ordered InP₀.₅As₀.₅ (space group R3̄m) by PET-OMat-S (machine-learned potential) (remark: without LO-TO splitting) => top zone-centre optical mode 180 cm-1
ZrTiSe2Te2, I substituting for Se (next to 2 Ti and 1 Zr) in a sheet, 25% I by rSCAN => D(E) averaged from about 0.4 eV below to about 0.4 eV above EF 0.418 states/eV per atom
NiAl₄ (space group R3̄m), neutral Ni vacancy, 35 atoms/cell by GGA-PBE => D(E) averaged from about 0.4 eV below to about 0.4 eV above EF 0.394 states/eV per atom
HfZr3Ti2N6 (space group Amm2), O substituting for N (site 5 of 6), 16.7% O by GGA-PBE => D(E) averaged from about 0.4 eV below to about 0.4 eV above EF 0.393 states/eV per atom
In₂GaSe₃ (space group P1), sheet, layer number N = 1 by r2SCAN meta-GGA => ionization energy 6.16 eV
ordered Ge₀.₄Si₀.₆ (space group C2/m) by GGA-PBE => calculated largest Eg near the Fermi energy 0.520 eV, calculated E_LUMO − E_HOMO 0.520 eV
SnPtS₄ (space group P2/m) by MACE-MPA-0+D3(BJ) (machine-learned potential) => Voigt–Reuss–Hill shear modulus 28.48 GPa, isotropic Young's modulus in the Voigt–Reuss–Hill (VRH) scheme 72.10 GPa, ν (Hill average) 0.266
Hf₃S₅Se (space group Cm), sheet, layer number N = 1 by HSE06@PBE => electron affinity 4.73 eV